DFT results

optPBE-vdW predicts that triclinic GaB$_4$As$_2$P$_2$Sb (P1, no. 1) has a calculated band gap of 1.0 eV. HISS gives the (100) surface of SnGeO4 (I41md) (9.8 Å film) a calculated band gap of 3.5 eV.